Simulation summary

V randomly substituted for Ni in nickel monosilicide [No. 62] (3.1 per 100 lattice sites, or 6% of the Ni sites, begun with parallel moments, atoms at rest, averaged over directions) was studied in PBEsol + Kubo-Greenwood, where its ρ_0↑ (↑ = spin parallel to the starting moments) equals 190 uOhm cm and its residual resistivity ρ_↓ of the spin channel antiparallel to the initial magnetic moments equals 190 uOhm cm.
Si lattice sites left vacant at random in dicobalt silicide [No. 62] (12.0 per 100 lattice sites, or 36% of the Si sites, begun with parallel moments, atoms at rest, averaged over directions) was studied in r²SCAN + Kubo-Greenwood on PBEsol geometries (remark: may be somewhat high, as the method gives the perfect crystal a resistivity too; unreliable and perhaps mostly an artifact, as the method gives even the perfect crystal a sizable resistivity; the host has few or slow carriers, so it may be off severalfold; any ferromagnetism of this host is weak, and may not be real; the lattice partly rebuilt itself on relaxing; a cell changed shape, which a film might not allow; not fully relaxed; this functional tends to overestimate metals' moments), where its ρ_0↑ (↑ = spin parallel to the starting moments) equals 160 uOhm cm and its residual resistivity ρ_↓ of the spin channel antiparallel to the initial magnetic moments equals 450 uOhm cm.
Antisite mixing between the sublattices of cobalt aluminide [No. 221] (long-range order parameter 0.00, where 1 is ordered and 0 random, begun with parallel moments, atoms at rest, averaged over directions) was studied in r²SCAN + Kubo-Greenwood on PBEsol geometries (remark: not checked against measurements; the lattice partly rebuilt itself on relaxing; a cell changed shape, which a film might not allow; this functional tends to overestimate metals' moments), where its ρ_0↑ (↑ = spin parallel to the starting moments) equals 170 uOhm cm and its residual resistivity ρ_↓ of the spin channel antiparallel to the initial magnetic moments equals 620 uOhm cm.
Within PBEsol + Kubo-Greenwood, randomly distributed O interstitials in trinickel aluminide [No. 221] (12.0 per 100 lattice sites, begun with parallel moments, atoms at rest, averaged over directions) (remark: not checked against measurements; any ferromagnetism of this host is weak, and may not be real) is found to have a ρ_0↑ (↑ = spin parallel to the starting moments) of 340 uOhm cm and a residual resistivity ρ_↓ of the spin channel antiparallel to the initial magnetic moments of 250 uOhm cm.
Within PBEsol + Kubo-Greenwood, randomly placed Si atoms on Fe sites in FeSi2 [P4/mmm] (6.2 per 100 lattice sites, or 19% of the Fe sites, begun with parallel moments, atoms at rest, averaged over directions) (remark: the true value may be far higher, owing to localization; the host has few or slow carriers, so it may be off severalfold; a cell changed shape, which a film might not allow) is found to have a ρ_0↑ (↑ = spin parallel to the starting moments) of 510 uOhm cm and a residual resistivity ρ_↓ of the spin channel antiparallel to the initial magnetic moments of 610 uOhm cm.
Within LDA + Kubo-Greenwood on PBEsol geometries, antisite mixing between the sublattices of Ru2Al3 [No. 139] (long-range order parameter 0.00, where 1 is ordered and 0 random, begun with parallel moments, atoms at rest, averaged over directions) (remark: not checked against measurements; the lattice partly rebuilt itself on relaxing; a cell changed shape, which a film might not allow; relaxed without spin) is found to have a ρ_0↑ (↑ = spin parallel to the starting moments) of 420 uOhm cm and a residual resistivity ρ_↓ of the spin channel antiparallel to the initial magnetic moments of 420 uOhm cm.